HSE06, as a correction to r2SCAN+rVV10 run on BaCrF5 (P212121), (110) surface finished: HSE06-calculated ionization energy (IE) = 8.42 eV, EA (HSE06) = 2.55 eV